Calculated properties

Al on GaSb(001)
functional: r²SCAN
interface energy: 0.851 J m-2